Simulation summary

Within r2SCAN+rVV10, a surface As atom (bonded to H and 3 Ga; 0.4 Å below the adsorbate-free surface's top heavy atom) beside the adsorbed product of the step MeOH → OMe* + H* (MeOH dissociates at a bond to H) on clean GaAs(110) surface (adsorbate coverage of 0.74 per nm²) (remark: the product may have lower forms) is found to have an As-H bond distance of 1.51 Å, a shortest As-Ga bond distance of 2.43 Å and a longest As–Ga bond length of 2.57 Å.